Simulation summary

compound, symmetry, system, theory, average nearest-neighbor distance [Å], extent of the slab's atomic coordinates along the surface normal [Å], smallest interatomic separation [Å]
Ir3Cu2, R-3m, "(10-11) surface, 6.9 Å film", DFT-r2SCAN, 2.517, 5.919, 2.490